Simulation summary

Q: What does r2SCAN+U fit to orders give for LiMoO2 in R-3m (transition: Néel)?
A: The Curie-Weiss temperature from energy mapping is -1732 K.

Q: What does r2SCAN+U fit to orders give for Mn2F5 in P-1?
A: The Curie-Weiss temperature from energy mapping is 232 K and the Néel temperature in the mean-field approximation from a fit to the energies of magnetic configurations is 312 K.
Experiment gives Mn2F5 (phase not stated) a Curie-Weiss temperature of -45 K (magnetic susceptibility).

Q: What does r2SCAN fit to orders give for Rb2HgPdF6 in P2_1/c (transition: Néel)?
A: The Curie-Weiss temperature from energy mapping is -296 K, the magnon bandwidth from energy mapping is 57 meV and the magnon speed from a fit to the energies of magnetic configurations is 38.1 km s⁻¹.

Task: estimate the r2SCAN+U fit to orders result for FeVO3 in R3c (transition: Néel).
Answer: Curie-Weiss temperature from energy mapping -894 K

Task: estimate the r2SCAN+U fit to orders result for FeOF (iron(III) oxyfluoride) in Pca2_1 (transition: Néel).
Answer: Curie-Weiss temperature from energy mapping -1192 K, magnon bandwidth from energy mapping 87 meV and magnon speed from a fit to the energies of magnetic configurations 23.9 km s⁻¹

Task: estimate the r2SCAN+U fit to orders result for Cs2VO3 in Cmcm (transition: Curie).
Answer: Curie-Weiss temperature from energy mapping 127 K and magnon bandwidth from energy mapping 129 meV

Q: What does r2SCAN fit to orders give for MgCr2S4 in Fd-3m (transition: Curie)?
A: The Curie-Weiss temperature from energy mapping is 192 K, the magnon bandwidth from energy mapping is 53 meV and the spin wave stiffness coefficient from exchange constants fitted to spin configurations is 30 meV Å².

Task: estimate the r2SCAN+U fit to orders result for CsFeO2 in Cc (transition: Curie).
Answer: Curie-Weiss temperature from energy mapping -1449 K and magnon bandwidth from energy mapping 147 meV